According to HSE06, a Zr dopant on a Hf site neighboring an interstitial H atom in monoclinic HfO2 (P21/c) (net spin 1 μB at charge 0 and 0 μB at charge -1, in a metastable form at charge -1) (remark: one charge is never the lowest (negative U); a lower electronic state was found; such energies were too low in their lab check) has a vertical photoionization energy (electron release from charge -1) of 0.97 eV.